Simulation summary

Within HSE03, ilmenite-type nickel titanium trioxide (0001) (9.2 Å thick layer) is found to have a largest on-site spin moment of 1.699 μ_B.

An ultrathin sheet of orthorhombic CrGaS2Br2 [Pmm2] (2-layer stack) was studied in HSE06, where its calculated band gap equals 1.5 eV.

Within r2SCAN, the (11-20) surface of PtNi2Si6 [P-3m1] (7.9 Å film) is found to have a work function φ of 4.7 eV.

Within MACE-MPA-0 (machine-learned potential), a neutral native O interstitial in monoclinic MgCdZn2O4 [Pm] (pure-element reservoirs, 32-atom supercell) is found to have a formation energy of 1.2 eV.

Within r2SCAN, an As-on-Si substitution (site 2 of 2) in trigonal SnGe5Si2 [P3m1] (1 of 8 replaced) is found to have a mean density of states in a window of roughly ±0.4 eV centred on E_F of 0.123 states/eV per atom.

Within LDA, a neutral S vacancy in In4Se3S [P3m1] (32-atom cell, from the pure elements) (remark: doubtful: it includes the strain energy of another functional's geometry) is found to have a formation energy of 2.8 eV.

Within r²SCAN+D3(BJ), a neutral missing S atom (site 2 of 4) in monoclinic WMoS2Se2 [Pm] (supercell size: 24 atoms) is found to have a mean outward NN displacement Δr around the defect of -0.048 angstrom and a maximum atomic displacement in the host lattice of 0.075 angstrom.

Within r2SCAN, a Li-on-Zn substitution (site 3 of 3) in monoclinic Mg2Zn3O5 [Cm] (1 of 9 replaced) is found to have an a-axis length of 5.567 angstrom, a unit-cell parameter b of 3.214 angstrom, a c-axis lattice parameter of 13.23 angstrom, a mean dopant–neighbour distance over the 4 closest atoms of 1.996 angstrom and a ΔV_atom/V_atom of -0.985 %.

M'-type yttrium orthotantalate (010) (5.4 Å thick layer) was studied in MACE-MPA-0 (machine-learned potential), where its surface energy per unit area equals 0.5 J m⁻².

Within r2SCAN, tetragonal PbSnTe2 (110) [P4/mmm] (9.6 Å thick layer) is found to have a surface energy per unit area of 0.2 J m⁻².

Within HSEsol, a S-on-N substitution (site 4 of 8) in monoclinic GeSi2N4 [Pm] (6.25% S-doped) is found to have a calculated largest E_g near the Fermi energy of 1.887 eV, a calculated gap between the highest occupied and lowest unoccupied levels of 1.437 eV, a net spin magnetic moment per cell of 0.999 μ_B and a largest on-site spin moment of 0.094 μ_B.

monoclinic HfNbO4 (001) [P21/c] (10.6 Å thick layer) was studied in LDA, where its E_vac − E_VBM equals 4.1 eV.

tetragonal Si3C2Ge [I-4m2] was studied in PET-OMAD-S (machine-learned potential), where its bulk elastic modulus equals 151 GPa.

Within PBEsol, tetragonal strontium gallium tantalate (Sr2GaTaO6) [P4/mcc] (remark: doubtful) is found to have a hole effective mass (harmonic mean over directions) of 2.831 mₑ.

monoclinic YInScAlN4 (010) [Cm] (7.0 Å thick layer) was studied in PBE, where its conduction band minimum below the vacuum level equals 2.8 eV.

Within PBEsol, ScInGa2O6 [R3] is found to have a formation energy from the elements of -2.2 eV/atom.

Within MACE-MPA-0 (machine-learned potential), Sn3Ge4C3 [Cm] is found to have a S-wave velocity of the polycrystalline material of 2.307 km/s and an elastic Debye temperature θ_D of 291.6 K.

Within PBE, CdSb-type zinc monoantimonide (010) (11.5 Å thick layer) is found to have a conduction band minimum below the vacuum level of 4.0 eV.

Within r2SCAN, In substituting for Mo in WMoSTe3 [P3m1] (1 in 4) (remark: doubtful) is found to have a net spin magnetic moment per cell of 0.949 μ_B.

Within PBEsol, the (100) surface of NaGeNO [Pca21] (14.0 Å film) is found to have a ⟨d_NN⟩ of 1.898 angstrom, a z_max − z_min of the slab's atomic positions of 12.48 angstrom and a shortest interatomic distance d_min of 1.726 angstrom.

Within PBE, orthorhombic SnGeO4 [Cmmm] is found to have a V/N of 11 A^3/atom.

LiZnNbO4 [P4122] was studied in PBEsol, where its a-axis length equals 6.064 angstrom and its c-axis lattice parameter equals 8.348 angstrom. Experimentally, it has a = 6.098 Å (tetragonally distorted spinel).

δ′-LiAl3 was studied in PET-OMat-S (machine-learned potential), where its V/N equals 16 A^3/atom.

Neutral antisite B on the C sublattice in tetragonal LaB4C2 [P4/mmm] (supercell size: 28 atoms) was studied in PBEsol, where its mean density of states in a window of roughly ±0.4 eV centred on E_F equals 0.254 states/eV per atom.